Simulation summary

PBEsol gives Cu2CdSnS2Se2 (C2) (+1.5% isotropic strain within the (001) plane) an energy relative to the unstrained cell of 2.572 meV/atom and a mean in-plane stress, positive in tension of 1.244 GPa.